Calculated properties

RuIr in P4/mmm | PBEsol | ΔH_f -0.03 eV per atom
Si₄CSn₃ in Pm, at a pressure of 2 GPa | r2SCAN+rVV10 (remark: doubtful: the k-mesh, or the interpolation on it, may be too coarse) | density of states within about 0.2 eV of the Fermi energy 0.188 states/eV per atom